{"compound": "Ca3Al2GaSi2TaO14", "space_group": "C2", "method": "DFT (LDA)", "remark": "doubtful: it includes the strain energy of another functional's geometry", "energy of mixing from Ca3Ga3Si2TaO14 and Ca3Al3Si2TaO14 in the P321 structure [meV/atom]": 0.425}